Calculated properties

When rhombohedral LiSbSe2 (R-3m) is calculated with PBE+D3, the ΔEf is -0.67 eV per atom.